According to hybrid DFT (HSE06), Fe on Si's site in diamond cubic Si (Fd-3m) (charge -1, spin 5/2, about Td symmetry) has a net spin on all the Fe atoms of 3.85 electrons and a net spin on all the Si atoms of 1.15 electrons.
According to r2SCAN+rVV10//rev-vdW-DF2, the reaction CHNH2* → CHNH* + H* on Al/Ir-terminated IrAl(110) (remark: the same calculation in rev-vdW-DF2 missed its lab check) has an activation barrier from the adsorbed reactant of 0.97 eV.
According to r2SCAN with semicore states, an O atom (bonded to 1 In and 2 Ga at 1.82 to 2.13 Å) in amorphous mixed oxide of indium, gallium and zinc in the atomic proportions 2:1:1 (melt-quench model no. 1, without defects) (remark: such values missed their lab check; a learned potential made the glass) has a quadrupole coupling C_Q of ¹⁷O of 3.53 MHz.
At the PBE0-D3(BJ)/SMD//B3LYP-D4 with no outer waters level, the aqueous half-reaction [CrO3(OH)]⁻ + 2 H2O + 3 H⁺ + 3 e⁻ ⇌ [Cr(OH)4(H2O)2]⁻ (remark: the same calculation in ωB97M-V/SMD missed its lab check; the method's mean absolute error on like measurements is 0.38 V) shows a standard reduction potential vs SHE of 0.84 V.